First-principles data

* monoclinic Li2YAcTe4 [P2/m]: HSE06 computed minimum direct energy gap 1.70 eV, computed band gap including spin-orbit coupling 1.42 eV, computed E_g^dir (with SOC) 1.45 eV